r2SCAN run on Zn3Sr3Ba [R-3m, no. 166] finished: states at the Fermi level per eV per atom of its element (Ba 5d) = 1.62, states at the Fermi level per eV per atom of its element (Sr 4d) = 0.72, states at the Fermi level per eV per atom of its element (Zn 3d) = 0.007
HSE06 run on Ba3CuTi2O8 [C2/m] finished: calculated least direct gap = 3.94 eV
r2SCAN run on RhNi6Mo2 [C2/m, no. 12] finished: interband ε2 (3 eV) = 23, interband ε2 (5 eV) = 6.4
r2SCAN+rVV10 run on Na2RaSnS4 [I-42m] finished: electron effective mass = 0.37 m_e
r2SCAN run on Nb2Ac5O12 [C2/m, no. 12] finished: distance to the next valence band of its spin = 2.23 eV
r2SCAN+U run on MgCuP2O7 [P-1, no. 2] finished: field gradient Vzz (Cu) = -17.4 ×10²¹ V/m², field gradient's asymmetry (Cu) = 0.10, quadrupole coupling size (Cu) = 92.3 MHz, highest NQR line (Cu) = 46.2 MHz, field gradient Vzz (Mg) = 1.98 ×10²¹ V/m², field gradient's asymmetry (Mg) = 0.27
HSE06 run on Tl2BaSe2O6 [R-3m, no. 166] finished: calculated band gap = 4.65 eV
r2SCAN+rVV10 run on K2Sn3Br8 [C2/m] finished: hole mass (along b) = 1.9 m_e, hole mass (at 3° from a) = 4.3 m_e, hole mass (at 3° from the normal to the ab plane) = 8.6 m_e
r2SCAN+U run on CrCa2O4 [C2, no. 5] finished: other spins edge below the valence band top = 0.15 eV, other spins edge above the conduction band bottom = 0.12 eV
r2SCAN run on Sn2InMgSr [I-4m2, no. 119] finished: states at Fermi level with spin-orbit coupling = 0.30 per eV per atom
r2SCAN run on Ta3Mo2B6 [Cmmm] finished: reflectance (450 nm) = 46 %, reflectance (550 nm) = 55 %, reflectance (633 nm) = 57 %, reflectance (650 nm) = 58 %
r2SCAN+rVV10 run on EuSr2S3 [P-3m1, no. 164] finished: magnetisation = 0.51 T, spin polarisation at Fermi level = 94 %